First-principles data

crystal & symmetry & case & method & remark & result \\
\hline
FeGe$_2$Mn$_5$ & Amm2 & +1.5% shear, axes [100] and [010] & PET-OMat-S (machine-learned potential) & - & elastic strain energy 0.238 meV per atom; tangential stress 0.436 GPa \\
B$_2$CoFe & I$\bar{4}$m2 & (001) in-plane biaxial strain of -2.25% & PBE & - & unit-cell parameter a 2.877 Å; unit-cell parameter c 14.93 Å; crystallographic density D$_x$ 7.333 g/cm³; average nearest-neighbor distance ⟨d$_{NN}$⟩ 1.945 Å; shortest B nearest-neighbour distance 1.789 Å; distance from boron to the furthest atom in its first coordination sphere 1.789 Å \\
As$_2$Ga$_3$Sb & Imm2 & (100) in-plane biaxial strain of -2% & MACE-MPA-0+D3(BJ) (machine-learned potential) & without LO-TO splitting & highest optical phonon frequency at Γ 268 cm⁻¹ \\
Si3P4 & P63/m & at 2 GPa & HSE06+D3(BJ) & - & calculated energy band gap 0.61 eV \\